Calculated properties

Compound & System & Functional & Remark & Harmonic ν(O-H) [cm-1] & O–H bond length [angstrom] & H Bader charge [e] \\
\hline
a-In-Ga-O (In:Ga = 1:2) containing an H_i defect & q = +1, O–H group with O–Ga = 1.91, 2.07 Å, O–In = 2.31 Å, H···O = 1.65 Å to the next O & r²SCAN & a learned potential made the glass; this method's wavenumbers just missed their lab check & 2949 & 1.003 & 0.62 \\
H_i defect in amorphous In-Ga-Zn oxide, cation ratio In:Ga:Zn = 3:2:1 & hydrogen forming a hydroxyl on oxygen bound to In, Ga and In at 2.11, 2.15 and 2.33 Å, closest other O 1.95 Å from H, charge state -1 & r²SCAN & a learned potential made the glass; this method's wavenumbers just missed their lab check & 3413 & 0.982 & 0.61 \\
H_i defect in amorphous In-Ga-Zn oxide, cation ratio In:Ga:Zn = 1:2:1 & in charge state +1, bonded as H–O(Ga)2 with O–Ga distances 1.89, 2.05 Å, next O 1.65 Å from H & r²SCAN & a learned potential made the glass; this method's wavenumbers just missed their lab check & 3004 & 1.001 & 0.62 \\
H_i defect in amorphous In-Ga-Zn oxide, cation ratio In:Ga:Zn = 5:1:3 & total charge -1, hydroxyl with metal–O distances 1.95 Å (Ga), 1.96 Å (Zn), 2.43 Å (In), H lying 1.38 Å from the nearest other O & r²SCAN & a learned potential made the glass; this method's wavenumbers just missed their lab check & 1649 & 1.082 & 0.62 \\
H_i defect in amorphous In-Ga-Zn oxide, cation ratio In:Ga:Zn = 1:3:2 & q = -1, O–H group with O–Zn = 2.03, 2.14 Å, O–In = 2.37 Å, H···O = 1.6 Å to the next O & r²SCAN & a learned potential made the glass; this method's wavenumbers just missed their lab check & 2853 & 1.009 & 0.61 \\
H_i defect in amorphous In-Ga-Zn oxide, cation ratio In:Ga:Zn = 1:4:1 & hydrogen forming a hydroxyl on oxygen bound to In, Ga and In at 2.08, 2.13 and 2.36 Å, closest other O 2.16 Å from H, charge state -1 & r²SCAN & a learned potential made the glass; this method's wavenumbers just missed their lab check & 3722 & 0.965 & 0.59 \\
a-In-Ga-O (In:Ga = 3:1) containing an H_i defect & q = +1, hydroxyl, r(O–Ga) = 1.87 Å, r(O–In) = 2.16 Å, r(H···O) = 1.79 Å for the next-nearest O & r²SCAN & a learned potential made the glass; this method's wavenumbers just missed their lab check & 3256 & 0.990 & 0.62 \\
H_i defect in amorphous In-Ga-Sn oxide, cation ratio In:Ga:Sn = 4:1:1 & q = -1, hydroxyl, r(O–Ga) = 2.06 Å, r(O–In) = 2.27 Å, r(H···O) = 1.82 Å for the next-nearest O & r²SCAN & a learned potential made the glass; this method's wavenumbers just missed their lab check & 3234 & 0.991 & 0.60 \\